According to PBE, the (0001) surface of NiSi2 (P-3m1) (10.6 Å film) has a density of states within about 0.2 eV of the Fermi level of 0.470 states/eV per atom. At the PBE level, hexagonal ordered ZnS0.5Se0.5 (10-10) (#186) (3.4 Å film) shows a surface energy of 0.25 J/m². At the r2SCAN level, monoclinic CoNiGeSi (100) (#4) (9.0 Å film) shows a work function of 4.81 eV. At the SCAN level, monoclinic SnPbSi4Ge6 (#6) (remark: doubtful: the gap is so narrow that the bands may be crossed or inverted) shows a calculated band gap of 0.11 eV. At the optB88-vdW level, orthorhombic ordered Ta0.5Nb0.5 (010) (#65) (4.6 Å film) (remark: doubtful: it includes the strain energy of another functional's geometry) shows a surface energy of 2.41 J/m². At the PBEsol level, monoclinic HfZrCN (#11) shows a density of states within about 0.2 eV of the Fermi level of 0.254 states/eV per atom. At the LDA level, the (010) surface plane of orthorhombic VTaNbC3 (vanadium tantalum niobium carbide) (#44) (4.4 Å film) (remark: doubtful: it includes the strain energy of another functional's geometry) shows a surface energy of 2.05 J/m². According to PBEsol, trigonal InBP2 (11-20) (#156) (5.4 Å film) has a surface energy of 0.34 J/m². At the PBE level, neutral V_Fe in cubic FeAl2O4 (iron aluminum oxide) (#227) (28-atom cell) shows a mean outward shift of the defect site's first shell of neighbours of 0.057 Å and a largest shift of a host atom of 0.093 Å. At the LDA level, a two-dimensional structure of orthorhombic ordered GeS0.5Se0.5 (#26) (1 layer) shows an electron affinity of 3.93 eV. At the HSE06@PBE level, alpha-LiAlO2 (11-20) (5.7 Å film) shows an ionization energy of 7.31 eV. According to PBE, TaNbN2 (Pc) has a formation energy of -1.11 eV per atom. At the PW91 level, a neutral Mg vacancy (6-fold site) in Mg2TiSiO6 (Cm) (30-atom cell) (remark: doubtful: the moment doesn't fit the electron count, so bands are partly filled on this k-mesh) shows a net spin moment of the cell of 0.922 μB and a largest spin moment on one atom of 0.324 μB. According to PBEsol, tetragonal SrMnSbF (#129) has a largest spin moment on one atom of 3.516 μB. According to PBE+D3(BJ), trigonal ordered MoS1.25Se0.75 (#156) has a calculated widest gap near the Fermi level of 0.335 eV and a calculated gap between filled and empty levels of 0.335 eV. At the PET-OMat-S (machine-learned potential) level, L10 NiFe (P4/mmm) shows a formation energy of -0.06 eV per atom.